Formula & Space group & Case & Functional & Remark & Result \\
\hline
the gas-phase reaction Sn(NEtMe)2 → Sn(NHMe)(NEtMe) + C2H4 & - & - & transition-state theory on r2SCAN-D4//PBE0-D3(BJ) & not checked against measurements & decadic logarithm of k∞ in s⁻¹ at a temperature of 200 °C -14.7; decadic logarithm of k∞ in s⁻¹ at a temperature of 300 °C -9.7; decadic logarithm of k∞ in s⁻¹ at a temperature of 400 °C -6.2 \\
MgCl$_{2}$(s) & R-3m & etch reaction MgCl2(s) + Hhfac(g) → MgCl(hfac)(g) + HCl(g) & ωB97M-V//r2SCAN+rVV10 & only r2SCAN+rVV10 has a lab check's verdict & energy change of the overall reaction per etched atom 2.00 eV \\
zinc oxide & No. 186 & shear displacement of 1/3[-12-10] across the (10-10) slip plane, slip between atomic layers 1.89 Å apart, 3% tension along the plane normal, energies as enthalpies at fixed normal stress & r²SCAN & - & magnitude of the slip vector 3.236 angstrom \\
w-Al$_{0.67}$Sc$_{0.33}$N with Be at 6.25% of the metal sites and charge-balancing vacancies at 2.08% of the N sites & - & zero pressure, one Al$_{29}$Sc$_{16}$Be$_{3}$N$_{47}$ SQS, single-domain state & HSE06 & not checked against measurements & C$_{11}$ 286 GPa; C$_{12}$ 133 GPa; C$_{13}$ 122 GPa; C$_{33}$ 201 GPa; C$_{44}$ 92 GPa \\
tetragonal (P42/nmc) Hf0.5Zr0.5O2 with La on 6.25% of the cation sites and compensating vacancies on 1.56% of the O sites & - & clamped to the polar phase's (111) plane at -1% biaxial strain, in its own lowest orientation, one quasi-random Hf15Zr15La2O63 cell & PBEsol & the same calculation in r2SCAN+rVV10 missed its lab check; the tetragonal cell is distorted, and is tetragonal only on average & orientationally averaged static dielectric constant, clamped cell 47.1; zero-frequency out-of-plane permittivity, strain-clamped, with the fourfold axis roughly 55° from the film normal 42.9; lowest principal clamped static permittivity ε^S 23.3; intermediate principal value of the clamped static dielectric tensor 44.4; highest principal static k value at fixed strain 73.5 \\
fluorite-type CoSi2 & Fm-3m & Ti on Co's site & PBEsol & not checked against measurements & V$_{rel}$ 10.2 Å³; minimum dE_f/dε over defect orientations for biaxial tensile strain in the (001) plane -359 meV/%; upper bound over defect orientations of the formation energy change per unit tensile biaxial strain in the (001) plane 35 meV/%; rate of change of the formation energy with uniaxial-stress tensile strain along [100], lowest value over orientations -112 meV/%; strain derivative of the defect formation energy for uniaxial stress along [100] (tensile strain positive), maximum over defect orientations 134 meV/% \\
bare NiAl(110) & - & intact adsorbed Al(NMe2)3, coverage 1.08 per nm² & r2SCAN on r2SCAN+rVV10 geometries & - & work function Φ of the adsorbate/substrate system 3.79 eV \\
hydroxyl-terminated α-Al$_{2}$O$_{3}$(0001) (15.3 μ-OH/nm²) & - & band of the O-H stretch of hydrogen-bonded OH bonded to two Al (the 2nd highest in wavenumber of 3 such; one mode per cell) at the reacting site after the step O-H* + SiMe3Cl → O-SiMe3* + HCl, 1.4 nm² surface cell & rev-vdW-DF2 & the product may have lower forms & bond length averaged over the stretching bonds 0.973 angstrom \\
third intermediate in the aqueous cleavage of the Si-O bond of SiF2-O in the ring SiF2O(SiH2O)3 (a cluster model of SiO2) by HF with H3O⁺ & - & 3 further explicit waters, etchant at 1 mol/L, its parts already together, associative path; at this point: adduct & B3LYP-D4/C-PCM & - & internuclear distance of the scissile Si–O bond to the leaving group 1.765 angstrom \\
GaN & P63mc & ordered alloy with Al on 1 of 8 Ga sites, wurtzite structure, neutral Ga7AlN8 cell of symmetry P3m1 & PBEsol & - & average lattice constant a (per host unit cell) 3.176 angstrom; mean c lattice constant per host cell 5.169 angstrom \\
free pair of neutral carbon and sulfur atoms & - & for the lowest state found, signed by the polarity of the sulfur end & scalar-relativistic r2SCAN & - & dipole moment at R = 0.8 Å 3.85 D; dipole moment at R = 0.9 Å 4.04 D; dipole moment at R = 1 Å 3.90 D; dipole moment at R = 1.1 Å 3.66 D; dipole moment at R = 1.2 Å 3.35 D; dipole moment at R = 1.3 Å 2.97 D \\
Al3Nb & I4/mmm & Nb vacancy, D022 structure & RPBE + dilute-defect thermodynamics & not checked against measurements & effective E$_{f}$ of the defect in stoichiometric material at low T 1.63 eV \\
rhodium & No. 225 & freestanding 0.4 nm thick membrane with (110) surface orientation, made, 3 monolayers, 300 K, transport along [1-10] & PBEsol + non-self-consistent spin-orbit coupling on rescaled r2SCAN geometries & not checked against measurements; functionals differ widely on its moments; run without spin, though it may be magnetic & width-normalized ballistic conductance at ΔE$_{F}$ = -0.2 eV 9.86 G₀/nm; width-normalized ballistic conductance at ΔE$_{F}$ = -0.1 eV 8.92 G₀/nm; width-normalized ballistic conductance at ΔE$_{F}$ = +0.1 eV 10.4 G₀/nm; width-normalized ballistic conductance at ΔE$_{F}$ = +0.2 eV 11.0 G₀/nm \\
a-InGaZnO (In:Ga:Zn = 1:1:2) & - & O atom (bonded to 3 In; to 3 In and 1 Zn without the defect; 2.02 Å from the defect) at an O vacancy (charge +2; the missing O was bonded to 2 In and 2 Zn; nearest metals In at 2.0 Å, Zn at 2.4 Å, In at 2.5 Å, Zn at 3.2 Å and Zn at 3.3 Å) & HSE06 on r2SCAN geometries & such values missed their lab check; a learned potential made the glass; includes a lasting rearrangement of the glass & ¹⁷O C_Q 6.15 MHz \\
dissociation of adsorbed Pt(CH$_{2}$CHCH$_{2}$) into adsorbed Pt(CH$_{2}$CHCH) and H on Pt(111) & - & - & rev-vdW-DF2 & the barrier may be too low, as DFT didn't follow the whole path & TS C···H distance (bond cleavage) 1.49 angstrom; imaginary frequency of the transition state (magnitude, rigid slab) 694 cm-1; net Bader charge of the adsorbate at the transition state 0.14 e; ZPE difference between transition state and initial state -0.14 eV \\
first transition state in the aqueous cleavage of the Si-C bond of Si(CH2SiH3)(OH)2-CH2SiH3 (a cluster model of SiC or SiCO) by F⁻ & - & 3 further explicit waters, etchant at 1 mol/L, associative path; at this point: Si-F forms & B3LYP-D4/C-PCM & - & internuclear distance of the scissile Si–C bond to the leaving group 1.876 angstrom; magnitude of the imaginary vibrational frequency 114 cm-1; internuclear distance of the nascent Si–F bond 2.160 angstrom; angle between the forming bond and the leaving-group bond 85 deg \\
bond scission in SiClI* yielding SiCl* + I* on Si-terminated TiSi(210) (axes chosen so that b < c < a) & - & - & rev-vdW-DF2 & - & TS Si···I distance (bond cleavage) 3.36 angstrom; imaginary frequency of the transition state (magnitude, rigid slab) 82 cm-1; net Bader charge of the adsorbate at the transition state -0.76 e; ZPE difference between transition state and initial state -0.01 eV \\
bilayer PtS$_{2}$ in antiparallel alignment as it slides from the AbC AcB to the AbC BaC configuration & - & out-of-plane pressure of 4 GPa, stacking labeled bottom to top, anions in uppercase & optB86b-vdW & not checked against measurements; sensitive to the choice of valence shells & energy per unit length of a shear soliton (FK model) 1.367 eV/nm; tensile-type domain boundary energy (Frenkel-Kontorova) 2.277 eV/nm; tensile domain wall width (Frenkel-Kontorova model) 3.29 nm \\
otherwise H-covered Ge(001)-2×1 & - & reaction SiH2* → Si* + H2(g) (elimination from an adsorbed fragment; the group's H leaves with one of its own H atoms) bridging the two atoms of one dimer (Ge and Ge), 2.56 nm² cell & HSE06-D3(BJ)//r2SCAN+rVV10 & not checked against measurements; a higher saddle may lie on the way; the saddle covers only part of the step & reaction barrier 1.73 eV; activation energy of the reverse reaction starting from the adsorbed products 0.32 eV \\
a-InGaZnO (In:Ga:Zn = 1:1:4) & - & Zn atom (neighbours O at 1.90, 2.00, 2.01, 2.10 and 2.49 Å; nearest metal Zn at 2.77 Å; 4.0 Å from the defect) at an O vacancy (charge +1; the missing O was bonded to 2 Ga and 1 Zn; nearest metals Ga at 1.6 Å, Zn at 1.8 Å, Ga at 2.0 Å, Ga at 3.3 Å and Ga at 3.4 Å) & HSE06 on r2SCAN geometries & a learned potential made the glass; it may ionize in a larger cell; this form is never the stable one in HSE06 & spin-up minus spin-down s-electron count in the atomic PAW sphere 0.005 electrons; p-orbital spin population in the atom's PAW sphere 0.004 electrons; d spin density integrated over the atom's PAW sphere 0.000 electrons \\
rock salt GaN with Si on 12.5% of the cation sites and compensating vacancies on 4.17% of the cation sites & - & stress-free, one quasi-random Ga40Si6N48 cell & r2SCAN+rVV10 & - & unit-cell volume per cation site 18.22 Å³ \\
cubic boron arsenide & - & Sb substitutional on B (Sb$_{B}$), defect charge of +2 & r²SCAN & such values missed their lab check, which had only other elements & ΔE$_{B}$(B 1s) relative to the perfect crystal (initial state, mean of 11 atoms 3.5 Å from the defect centre) 0.89 eV \\
gaseous Fe(iPr-fmd)2 & - & iPr-fmd: N,N'-diisopropylformamidinato & r2SCAN-D4//PBE0-D3(BJ) & - & triplet energy relative to the quintet 21.3 kJ/mol \\
Mg in place of one Ti atom 4.0 Å below the Al-terminated Al3Ti(110) surface & - & - & r2SCAN+rVV10 on rescaled rev-vdW-DF2 geometries & the same calculation in rev-vdW-DF2 missed its lab check on pure metals & E$_{f}$(Mg_Ti) with respect to solid Mg and Ti 1.66 eV \\
electron-impact dissociative attachment of Ge(GeH$_{3}$)Cl$_{3}$ gas forming Ge(GeH$_{3}$)Cl$_{2}$ and Cl⁻ & - & - & PBE0-D3(BJ)//ωB97X-D3(BJ) & not checked against measurements & E$_{th}$ (thermochemical, 0 K) 0.28 eV \\
the gas-phase dissociation SiCl2(PH3) → SiCl2 + PH3 & - & - & ωB97M-V//ωB97X-D3(BJ) & not checked against measurements & bond dissociation energy at 0 K 0.25 eV \\
silicon & - & vanadium at a substitutional site, -1 charge state with 2 unpaired e⁻ & r²SCAN & - & V self-force constant (same in all directions) 12.2 eV/Å² \\
free pair of neutral helium and rhenium atoms & - & lowest state found, referenced to the free atoms & scalar-relativistic r2SCAN & not checked against measurements; lacks spin-orbit coupling, which matters here & interaction potential at an internuclear distance of 0.6 Å 143.0 eV; interaction potential at an internuclear distance of 0.7 Å 84.38 eV; interaction potential at an internuclear distance of 0.8 Å 51.62 eV; interaction potential at an internuclear distance of 0.9 Å 32.27 eV; interaction potential at an internuclear distance of 1 Å 20.37 eV; interaction potential at an internuclear distance of 1.1 Å 12.98 eV \\
Cu substituting for Al at the coincidence interface of Al-terminated θ-CuAl2(001) with two sheets of graphene & - & one antisite atom per 1.08 nm², matched at 3:20 surface cells, rotated by 15°, graphene strained by 3.5% and -0.4% & rev-vdW-DF2 & the same calculation in r2SCAN missed its lab check; an idealized interface, with no sites tried inside the graphene & per-antisite change in the ideal work of separation (Rice–Wang), CuAl$_{2}$ fracture surface, negative if embrittling -0.04 eV \\
the gas-phase dissociation MoO2(OH)2 → MoO(OH)2 + O & - & - & ωB97M-V//ωB97X-D3(BJ) & not checked against measurements; a ground state's spin is unsure & bond dissociation energy at 0 K 6.28 eV \\
the reaction AlClI* → AlI* + Cl* on Al-terminated γ-TiAl(110) & - & - & r2SCAN+rVV10//rev-vdW-DF2 & this method puts whole depositions too far uphill; the slab's lower magnetic state isn't used & reaction energy for separately adsorbed reactants and products 0.29 eV \\
an isolated pair of neutral Be and F atoms & - & lowest electronic state found, spin-unrestricted & scalar-relativistic r2SCAN & - & net number of unpaired electrons at 0.6 Å 1; net number of unpaired electrons at 0.7 Å 1; net number of unpaired electrons at 0.8 Å 1; net number of unpaired electrons at 0.9 Å 1; net number of unpaired electrons at 1 Å 1; net number of unpaired electrons at 1.1 Å 1 \\